First-principles data

At the HISS level, a threefold-coordinated Si atom with one dangling bond and three N neighbours, near the interface between Si3N4 and the polar faces of Al0.25Ga0.75N (5.1 Å into the amorphous Si3N4 from interface 2, the N face, (000-1), of Al0.25Ga0.75N against Si3N4, total charge +1, reaction: Si-H + H on an anion → bare Si + H2) (remark: one path at one site in one model; the H2 is bound to the site; not checked against measurements) shows a transition state energy (ETS) with respect to the isolated neutral DB, gaseous H2 and a hole at the Al0.25Ga0.75N valence band edge of -1.89 eV and a final-state energy minus the summed energies of the lone neutral dangling bond, gas-phase H2 and a hole at the Al0.25Ga0.75N valence band edge of -2.55 eV.